First-principles data

Cl-segregated Mo(110)/TiN(001) coincidence interface, most favorable segregation site, 1 solute per 0.84 nm², supercell with 12:10 surface cells, rotation angle 26.2°, in-plane strains in TiN of -1.9% and -4.1% | DFT-r2SCAN (remark: an idealized interface, with no sites tried inside the TiN) | shortest Cl-Mo distance from the solute 2.37 Å | shortest Cl-N distance from the solute 2.78 Å | shortest Cl-Ti distance from the solute 3.20 Å | Bader charge of the Cl solute -0.74 e | Voronoi volume of the Cl solute 19.0 Å³
interfacial Cl at coincident Mo(110)/Ru(0001), preferred site, one solute per 1.05 nm², interface cell of 15:16 surface cells, relative rotation 24.7°, strain applied to Ru 3% and 0.9% | DFT-r2SCAN (remark: an idealized interface, with no sites tried inside the Ru) | shortest Cl-Mo distance from the solute 2.49 Å | shortest Cl-Ru distance from the solute 2.50 Å | Bader charge of the Cl solute -0.76 e | Voronoi volume of the Cl solute 15.8 Å³